First-principles data

trigonal Au2Cu [P-3m1], (0001) slab, 6.6 Å thin film; EAM (force field); surface energy: 1.0 J/m2
hcp Co [P63/mmc], (0001) surface, 17.8 Å film; WC (remark: doubtful: it includes the strain energy of another functional's geometry); surface energy: 2.5 J/m2; vs experiment: Co (β (HCP), P63/mmc): mean surface energy 2.1 J/m²
orthorhombic HfMoSi [Pnma], (010) slab, 5.2 Å thin film; DFT-PBEsol; surface energy: 2.9 J/m2
Y2In [P63/mmc], (11-20) surface, 10.6 Å film; DFT-PBEsol; surface energy: 1.0 J/m2
TaNbC2 [R-3m], (10-10) surface, 4.5 Å film; DFT (r2SCAN) (remark: doubtful: it includes the strain energy of another functional's geometry); surface energy: 3.6 J/m2
hexagonal Ir3Pt [P63/mmc], (0001) slab, 9.0 Å thin film; DFT (LDA) (remark: doubtful: it includes the strain energy of another functional's geometry); surface energy: 2.4 J/m2
tetragonal RuNiAl3 [I4mm], (110) slab, 8.6 Å thin film; DFT-PBE (remark: doubtful: it includes the strain energy of another functional's geometry); surface energy: 1.5 J/m2
tetragonal ordered Hg0.2Mg0.8Te [I-4], (100) slab, 10.2 Å thin film; RPBE (remark: doubtful: it includes the strain energy of another functional's geometry); surface energy: 0.4 J/m2
rock-salt silver monochloride [Fm-3m], (001) slab, 8.4 Å thin film; DFT-PBE; surface energy: 0.1 J/m2
orthorhombic CoNiAs2 [Pnnm], (001) slab, 3.6 Å thin film; CHGNet 0.3.0 (machine-learned potential); surface energy: 0.8 J/m2
monoclinic IrCoSi2 [P21], (001) slab, 9.2 Å thin film; DFT-PBEsol; surface energy: 1.8 J/m2
marcasite FeTe2 [Pnnm], (001) surface, 7.7 Å film; DFT (r2SCAN) (remark: doubtful: it includes the strain energy of another functional's geometry); surface energy: 1.1 J/m2
orthorhombic Sc2Ta2GaAs [F222], (110) slab, 4.5 Å thin film; DFT-PBE; surface energy: 1.5 J/m2
rhombohedral LiCrSSe [R3m], (11-20) slab, 3.6 Å thin film; DFT-PBE; surface energy: 0.5 J/m2
rhombohedral Au4Ag [R-3m], (10-11) slab, 10.1 Å thin film; PET-OMat-S (machine-learned potential); surface energy: 0.8 J/m2
trigonal Fe2Ni [P-3m1], (10-11) slab, 4.0 Å thin film; MACE-MPA-0 (machine-learned potential); surface energy: 2.0 J/m2
orthorhombic sodium magnesium trifluoride (NaMgF3) [Pnma], (001) slab, 5.4 Å thin film; r2SCAN+rVV10; surface energy: 0.8 J/m2
B3 zinc monoxide, (110) slab, 4.8 Å thin film; rigid-ion Morse (force field); surface energy: 1.3 J/m2
monoclinic Al4SiO8 [C2/m], (001) slab, 7.4 Å thin film; MACE-MPA-0 (machine-learned potential); surface energy: 1.4 J/m2
tetragonal Cu2As [P4/nmm], (001) slab, 5.9 Å thin film; PBE+D3(BJ) (remark: doubtful: it includes the strain energy of another functional's geometry); surface energy: 1.3 J/m2
rock-salt titanium(IV) carbide, (110) slab, 10.7 Å thin film; PET-OMat-S (machine-learned potential); surface energy: 3.4 J/m2; vs experiment: TiC (Fm-3m): mean surface energy 1.19 J/m² (face)
Cd2ZnTe3 [Imm2], (100) surface, 6.7 Å film; SevenNet-0 (machine-learned potential); surface energy: 0.2 J/m2
rhombohedral InAlZnO4 [R3m], (11-20) slab, 4.9 Å thin film; PET-OMat-S (machine-learned potential); surface energy: 1.1 J/m2
LiP5 [Pna21], (100) surface, 10.5 Å film; DFT (LDA) (remark: doubtful: it includes the strain energy of another functional's geometry); surface energy: 0.8 J/m2
rock-salt NaF [Fm-3m], (001) surface, 4.5 Å film; DFT-PBE (remark: doubtful: it includes the strain energy of another functional's geometry); surface energy: 0.2 J/m2
tetragonal Cu2TlTe2 [I4/mmm], (101) slab, 7.8 Å thin film; DFT (r2SCAN) (remark: doubtful: it includes the strain energy of another functional's geometry); surface energy: 0.2 J/m2
In4GaSb5 [I-4m2], (100) surface, 7.0 Å film; MACE-MPA-0 (machine-learned potential); surface energy: 0.4 J/m2
orthorhombic ordered MgS0.2Se0.6Te0.2 [Imm2], (100) slab, 4.3 Å thin film; DFT-PBE; surface energy: 0.4 J/m2
In3P2Sb [Imm2], (010) surface, 12.9 Å film; DFT-PBE (remark: doubtful: it includes the strain energy of another functional's geometry); surface energy: 0.6 J/m2
hexagonal TiNbAlC [P-6m2], (11-20) slab, 7.7 Å thin film; MACE-MPA-0 (machine-learned potential); surface energy: 2.3 J/m2
orthorhombic HfTaNbC3 [Imm2], (010) slab, 4.5 Å thin film; DFT-PBE (remark: doubtful: it includes the strain energy of another functional's geometry); surface energy: 1.9 J/m2
E-phase TiNiSi, (100) slab, 12.2 Å thin film; PET-OMat-S (machine-learned potential); surface energy: 2.5 J/m2